Simulation summary

| Formula | Space group | Method | Result |
|---|---|---|---|
| B2 HfCo | - | r2SCAN+D3 | spin magnetic moment of Hf 0.17 μB; spin magnetic moment of Co 1.42 μB |
| C14 HfMn2 | P63/mmc | r2SCAN+D4 | spin magnetic moment of Hf 0.22 μB; spin magnetic moment of Mn 3.15 μB |